Computed values

HSE06 on r²SCAN geometries predicts that an O atom (bonded to 2 In and 1 Ga at 1.85 to 2.12 Å) in amorphous InGaZnO4 of low density (5.53 g/cm³) (defect-free, quenched sample 1) (remark: such values missed their lab check; a learned potential made the glass) has a ¹⁷O NMR quadrupolar coupling parameter C_Q of 6.74 MHz.
HSE06 on r²SCAN geometries predicts that an O atom (bonded to 1 In, 1 Ga and 1 Zn at 1.83 to 2.18 Å) in amorphous In-Ga-Zn oxide (In:Ga:Zn = 4:2:3) (defect-free, quenched sample 3) (remark: such values missed their lab check; a learned potential made the glass) has a ¹⁷O NMR quadrupolar coupling parameter C_Q of 3.60 MHz.
r2SCAN meta-GGA gives an O atom (bonded to 1 In, 1 Ga and 2 Zn at 1.89 to 2.14 Å) in amorphous indium gallium zinc oxide with an atomic ratio of In:Ga:Zn = 2:1:1 (undefected host, quenched structure no. 6) (remark: such values missed their lab check; a learned potential made the glass) a ¹⁷O NMR quadrupolar coupling parameter C_Q of 4.40 MHz and an asymmetry parameter of the nuclear quadrupole interaction of 0.49.
HSE06 on r²SCAN geometries gives an O atom (bonded to 1 In, 1 Ga and 2 Zn at 1.84 to 2.48 Å) in amorphous indium gallium zinc oxide with an atomic ratio of In:Ga:Zn = 3:1:2 (undefected host, quenched structure no. 4) (remark: such values missed their lab check; a learned potential made the glass) a ¹⁷O NMR quadrupolar coupling parameter C_Q of 4.36 MHz.
LAK on r²SCAN geometries predicts that an O atom (bonded to 3 In and 1 Zn; 2.82 Å from the defect) at an O vacancy holding one H (charge +1; as H on metal; the missing O was bonded to 3 In; nearest metals In at 2.1 Å, In at 2.3 Å, In at 2.4 Å, In at 2.9 Å and Zn at 3.2 Å) in amorphous indium gallium zinc oxide with an atomic ratio of In:Ga:Zn = 10:1:1 (remark: such values missed their lab check; a learned potential made the glass) has a ¹⁷O NMR quadrupolar coupling parameter C_Q of -2.06 MHz.
LAK on r²SCAN geometries predicts that an O atom (bonded to 2 In and 1 Ga; 2.76 Å from the defect) at an O vacancy holding two H (charge +2; as one H on metal and a hydroxyl; the missing O was bonded to 1 In and 2 Ga; nearest metals Ga at 1.8 Å, Ga at 1.9 Å, In at 2.4 Å, Ga at 3.4 Å and In at 3.8 Å) in amorphous ternary oxide containing indium and gallium in a mole ratio of 1 to 1 (remark: such values missed their lab check; a learned potential made the glass) has a ¹⁷O NMR quadrupolar coupling parameter C_Q of 3.26 MHz.
HSE06 on r²SCAN geometries gives an O atom (bonded to 3 In and 1 Zn; 3.22 Å from the defect) at interstitial H (charge -1; as H on metal; nearest metals Ga at 1.8 Å, Zn at 1.9 Å, In at 2.0 Å, Ga at 3.3 Å and Zn at 3.7 Å) in amorphous indium gallium zinc oxide with an atomic ratio of In:Ga:Zn = 2:2:1 (remark: such values missed their lab check; a learned potential made the glass; usually not the lowest form at this charge) a ¹⁷O NMR quadrupolar coupling parameter C_Q of -2.21 MHz.
LAK on r²SCAN geometries gives an O atom (bonded to 3 Ga; to 4 Ga without the defect; 3.07 Å from the defect) at interstitial H (charge +1; as a hydroxyl; nearest metals Ga at 2.2 Å, Ga at 2.3 Å, Ga at 2.6 Å, Ga at 2.9 Å and Ga at 2.9 Å) in non-crystalline Ga2O3 (remark: such values missed their lab check; a learned potential made the glass; includes a lasting rearrangement of the glass) a ¹⁷O NMR quadrupolar coupling parameter C_Q of 2.95 MHz.
LAK on r²SCAN geometries gives an O atom (bonded to 4 In; 3.70 Å from the defect) at interstitial H (charge +1; as a hydroxyl; nearest metals Zn at 2.4 Å, Zn at 2.6 Å, In at 2.6 Å, In at 2.8 Å and In at 3.0 Å) in amorphous In-Zn oxide (In:Zn = 1:1) (remark: such values missed their lab check; a learned potential made the glass) a ¹⁷O NMR quadrupolar coupling parameter C_Q of 1.94 MHz.
r2SCAN meta-GGA gives an O atom (bonded to 3 In and 1 Zn; 3.21 Å from the defect) at an O vacancy holding one H (charge +1; as H on metal; the missing O was bonded to 1 In, 1 Ga and 2 Zn; nearest metals Zn at 1.9 Å, In at 2.0 Å, Ga at 2.9 Å, Zn at 3.5 Å and Zn at 3.6 Å) in amorphous indium gallium zinc oxide with an atomic ratio of In:Ga:Zn = 5:1:6 (remark: such values missed their lab check; a learned potential made the glass; includes a lasting rearrangement of the glass; the sign means little, as η is near 1) a ¹⁷O NMR quadrupolar coupling parameter C_Q of 2.31 MHz and an asymmetry parameter of the nuclear quadrupole interaction of 0.99.